DFT results

| Formula | Symmetry | Case | Functional | Remark | Result |
|---|---|---|---|---|---|
| α-quartz germanium dioxide | - | interstitial tantalum atom | r2SCAN with HSE06 band edges | a lower state may be missing; a further charge may be stable | highest stable charge 5 e |
| arsenic triselenide | C2/m | tin-on-arsenic substitution, 4i lattice site, nearest-neighbour shell of 6 Se atoms, mean separation 2.68 Å | DD-RSH-CAM | a further charge may be stable; this method missed its lab check | highest stable charge 1 e; lowest stable charge -1 e |
| CaF2 | Fm-3m | In on Ca's site | DD-RSH-CAM | a further charge may be stable; this method missed its lab check | highest stable charge 1 e |
| zinc blende aluminum phosphide | F-43m | interstitial fluorine atom | HSE06 | a lower state may be missing; this method missed its lab check | highest stable charge 1 e; lowest stable charge -1 e |
| Pb2ZrTiO6 | R3m | As on Zr's site | DD-RSH-CAM | this method missed its lab check | highest stable charge 1 e; lowest stable charge -1 e |
| orthorhombic germanium selenide | - | interstitial zinc atom | r2SCAN+rVV10 with HSE06 band edges | a further charge may be stable; a lower state may be missing | highest stable charge 2 e; lowest stable charge 0.00 e |
| ZnTe | F-43m | Hf on Zn's site | HSE06 | - | highest stable charge 2 e; lowest stable charge -1 e |
| ordered In0.75Al0.25As | P-43m | sodium-on-indium substitution, chemically ordered alloy | r2SCAN+rVV10 with HSE06 band edges | a further charge may be stable | highest stable charge 0.00 e; lowest stable charge -2 e |
| in-layer B interstitial defect in free-standing ML 2H-MoS2 | - | - | HSE06 | - | highest stable charge 1 e; lowest stable charge -1 e |
| B-Ta2O5 | C2/c | vanadium (V, which isn't a vacancy) on Ta's site | DD-RSH-CAM | the carriers may be the host's own; a charge may not be stable; a further charge may be stable; this method missed its lab check | highest stable charge 2 e |
| rutile tin dioxide | P42/mnm | interstitial potassium atom | r2SCAN with HSE06 band edges | a lower state may be missing | highest stable charge 1 e; lowest stable charge 0.00 e |
| ordered Hf0.5Zr0.5O2 | P-1 | magnesium-on-zirconium substitution, chemically ordered alloy | r2SCAN with HSE06 band edges | a further charge may be stable | highest stable charge 0.00 e; lowest stable charge -2 e |
| CuAu-ordered Ga0.5Al0.5As | P-4m2 | tantalum-on-aluminum substitution, chemically ordered alloy | r2SCAN with HSE06 band edges | - | highest stable charge 2 e; lowest stable charge 0.00 e |
| hafnon (hafnium silicate) | - | sulfur-on-oxygen substitution | DD-RSH-CAM | a further charge may be stable | highest stable charge 4 e; lowest stable charge -2 e |
| wurtzite GaN | P63mc | interstitial Ta | HSE06 | a lower state may be missing; a further charge may be stable; this method missed its lab check | highest stable charge 5 e; lowest stable charge 0.00 e |
| zincite (zinc oxide) | - | interstitial hydrogen atom | DD-RSH-CAM | this method missed its lab check | highest stable charge 1 e; lowest stable charge 0.00 e |
| polar orthorhombic zirconia | - | yttrium-on-zirconium substitution | r2SCAN with HSE06 band edges | the carriers may be the host's own; a charge may not be stable; this method missed its lab check | highest stable charge 1 e |
| Ta3N5 | Cmcm | interstitial F | r2SCAN with HSE06 band edges | a lower state may be missing; the guest may have taken a host atom's site; a further charge may be stable | highest stable charge 3 e |
| α-AlF3 | R-3c | O on F's site | r2SCAN with HSE06 band edges | this method missed its lab check | highest stable charge 1 e; lowest stable charge -1 e |
| 3C-silicon carbide | - | sodium-on-silicon substitution | r2SCAN with HSE06 band edges | a further charge may be stable | highest stable charge 0.00 e |
| trigonal tellurium | P3121 | fluorine substitutional | DD-RSH-CAM | this method missed its lab check | highest stable charge 1 e; lowest stable charge -1 e |
| ordered Ge0.25Si0.75 | P-4m2 | interstitial gold atom, chemically ordered alloy | DD-RSH-CAM | a lower state may be missing; this method missed its lab check | highest stable charge 1 e |
| AlSb | F-43m | interstitial N | r2SCAN+rVV10 with HSE06 band edges | a lower state may be missing | highest stable charge 1 e; lowest stable charge -3 e |
| ordered In0.125Al0.875N | Cm | interstitial hydrogen atom, chemically ordered alloy | DD-RSH-CAM | a lower state may be missing; this method missed its lab check | highest stable charge 1 e; lowest stable charge -1 e |
| diamond-cubic germanium | Fd-3m | zinc substitutional | r2SCAN with HSE06 band edges | a further charge may be stable; this method missed its lab check | highest stable charge 0.00 e; lowest stable charge -2 e |
| α-germanium telluride | - | interstitial sodium atom | DD-RSH-CAM | a lower state may be missing; a further charge may be stable; this method missed its lab check | highest stable charge 1 e; lowest stable charge 0.00 e |
| ordered Mg0.125Zn0.875Se | F-43m | lanthanum-on-magnesium substitution, chemically ordered alloy | DD-RSH-CAM | this method missed its lab check | highest stable charge 1 e; lowest stable charge 0.00 e |
| cubic gallium arsenide | - | phosphorus-on-gallium substitution | HSE06 | - | highest stable charge 2 e; lowest stable charge 0.00 e |
| β-gallium oxide | C2/m | interstitial nickel atom | r2SCAN with HSE06 band edges | a lower state may be missing; a further charge may be stable; the carriers may be the host's own; a charge may not be stable | highest stable charge 4 e |
| YAl3N4 | Cm | interstitial oxygen atom, chemically ordered alloy | r2SCAN with HSE06 band edges | a lower state may be missing; a further charge may be stable | highest stable charge 0.00 e; lowest stable charge -2 e |
| zinc blende Ge0.5Si0.5 | - | interstitial tungsten atom | r2SCAN with HSE06 band edges | a lower state may be missing | highest stable charge 1 e; lowest stable charge 0.00 e |
| alpha-arsenic telluride | - | antimony-on-tellurium substitution, 4i lattice site, nearest-neighbour shell of 3 As atoms, mean separation 2.82 Å | DD-RSH-CAM | this method missed its lab check | highest stable charge 0.00 e; lowest stable charge -1 e |